Calculated properties

[HSE06] monoclinic As2Se3, substitutional Cr on the As site, 4e Wyckoff site, 3 Se neighbours, mean distance 2.42 Å (remark: a further charge may be stable; a charge may not be stable; this method missed its lab check): most positive stable charge state = 1 e
[HSE06] In3AlAs4 (space group P-43m), Mn on In's site, an ordered alloy (remark: this method missed its lab check): most positive stable charge state = 0.00 e, q_min (lowest stable charge state) = -1 e
[HSE06] MgZnSe2 (space group P-4m2), substitutional La on the Mg site, ordered phase of the alloy (remark: this method missed its lab check): most positive stable charge state = 1 e, q_min (lowest stable charge state) = 0.00 e
[HSE06] Zn4SeS3 (space group P-43m), substitutional Cl on the S site, ordered phase of the alloy (remark: a charge may not be stable; a further charge may be stable; this method missed its lab check): most positive stable charge state = 1 e, q_min (lowest stable charge state) = -1 e